We ran r2SCAN meta-GGA on RaBa (R-3m) and found that its mass per unit volume is 4.28 g/cm^3 and its energy of cohesion is 1.72 eV per atom.
When AgZn2GaTe4 (I-4) is calculated with r2SCAN+rVV10, the mass per unit volume is 5.84 g/cm^3, the signed distance to the hull of all other phases (positive above) is 14 meV atom⁻¹ and the energy of cohesion is 2.85 eV per atom.
When Zr₃N₂ (Fddd, orthorhombic) is calculated with r2SCAN meta-GGA, the mass per unit volume is 6.85 g/cm^3, the signed distance to the hull of all other phases (positive above) is 8 meV atom⁻¹, the energy of cohesion is 6.93 eV per atom and the electronic DOS g(E_F) is 0.37 per eV per atom.
We ran r2SCAN meta-GGA on Li₂AgBr₂Cl (P3̄m1, trigonal) and found that its mass per unit volume is 4.23 g/cm^3, its signed distance to the hull of all other phases (positive above) is 29 meV atom⁻¹ and its energy of cohesion is 3.05 eV per atom.